| compound | space group | method | remark | excess enthalpy over a mechanical mixture of P-43m LiAg<sub>3</sub>TiSe<sub>4</sub> and P-43m LiAg<sub>3</sub>TiS<sub>4</sub> [meV/atom] |
|---|---|---|---|---|
| LiAg3TiSe3S | R3m | DFT-LDA | doubtful: it includes the strain energy of another functional's geometry | -1.484 |